Calculated properties

a Si3≡Si• dangling bond near the Si₂N₂O/Si(001) interface (1.0 Å into the Si from interface 2, total charge +1, reaction: Si-H → bare Si + H in a nearby bond) was studied in hybrid DFT (HSE06) (remark: one path at one site in one model; the products have a lower arrangement; this method missed its lab check), where its energy of the final state relative to the neutral passivated site alone and a hole at the valence edge of Si equals 1.63 eV.